Simulation summary

β-Ga2O3, N_O-v_O complex, charge +2, spin 1/2, on the O site with 4 Ga at a mean 2.01 Å and the O site with 3 Ga at a mean 1.87 Å, about C1 symmetry, nucleus: Ga with 3 O at 1.84 to 1.87 Å and 1 N at 1.89 Å, 1.89 Å from the atom with the most spin / PBEsol on HSE06 geometries (remark: the isotropic part lacks core polarization) / isotropic hf interaction constant a of ⁶⁹Ga: -111 MHz / axial hyperfine coupling constant b of ⁶⁹Ga (with A∥ = a + 2b): 2.77 MHz